r2SCAN+rVV10 predicts that orthorhombic Ca2GeSe4 (Ama2, #40) has a shear modulus G of 17.5 GPa, an elastic modulus of 45.5 GPa, a Poisson ratio of 0.30, a ρ_calc of 4.27 g/cm^3, a hydrostatic bulk modulus of 36.3 GPa and a universal elastic anisotropy index of 0.30.
r2SCAN meta-GGA predicts that tetragonal Fe4GeSiV2 (P4/mmm, #123) has a shear modulus G of 117 GPa, an elastic modulus of 292 GPa, a Poisson ratio of 0.25, a ρ_calc of 7.68 g/cm^3, a hydrostatic bulk modulus of 194 GPa and a universal elastic anisotropy index of 0.32.
r2SCAN meta-GGA predicts that YRu2RhGa4 (R-3m) has a shear modulus G of 62.5 GPa, an elastic modulus of 162 GPa, a Poisson ratio of 0.30, a ρ_calc of 8.64 g/cm^3, a hydrostatic bulk modulus of 128 GPa and a universal elastic anisotropy index of 1.8.
r2SCAN+rVV10 predicts that monoclinic C10H8Br2N2Pb (C2/c, #15) has a shear modulus G of 3.1 GPa, an elastic modulus of 8.5 GPa, a Poisson ratio of 0.38, a ρ_calc of 2.86 g/cm^3, a hydrostatic bulk modulus of 10.9 GPa and a universal elastic anisotropy index of 6.9.